According to DFT (PBE), the (0001) surface plane of akimotoite (MgSiO₃) (space group R3̄, rhombohedral) (slab thickness = 4.6 Å) has an electron affinity of 1.29 eV.
At the DFT (PBEsol) level, In₆PAs₅ (space group P3m1, trigonal) shows an a-axis lattice constant of 4.281 Å and a cell length c of 20.97 Å.
At the PBE+rVV10L level, ordered Zr₀.₅Ti₀.₅Si (space group Pmn2₁, orthorhombic) shows a density of states N(E) averaged over approximately EF ± 0.2 eV of 0.290 states/eV per atom.
At the DFT (PBE) level, CSi₃ (space group Fmm2, orthorhombic) shows an a-axis lattice constant of 3.400 Å, a lattice parameter b of 8.892 Å, a cell length c of 8.318 Å, a mass density of 2.543 g/cc, an average nearest-neighbour interatomic distance of 1.954 Å and a smallest interatomic separation of 1.949 Å.
According to WC, the (11-20) surface of C3Si5 (space group R3m) (7.9 Å film) has a density of states N(E) averaged over approximately EF ± 0.2 eV of 0.293 states/eV per atom.
At the rVV10 level, ZrMo2WTe8 (space group Pm) shows a mean bond length at the Mo site for 8-fold coordination of 2.873 Å and a mean bond length at the W site for 8-fold coordination of 2.853 Å.
At the revPBE level, neutral copper at an interstitial site in Sn₂GeSi₉ (space group P31m, trigonal) (36-atom simulation cell, with respect to the elemental phases) (remark: doubtful: it includes the strain energy of another functional's geometry) shows an E_form of 1.36 eV.
At the DFT (PBEsol) level, copper-site cobalt in Al₂MnCu (space group P4/mmm, tetragonal) (1/8 substitution) (remark: doubtful: the average over energy may be far from the value at the Fermi level itself, and can even change the other way) shows a density of states N(E) averaged over approximately EF ± 0.4 eV of 0.493 states/eV per atom and a spin polarisation near the Fermi level of -24.21 %.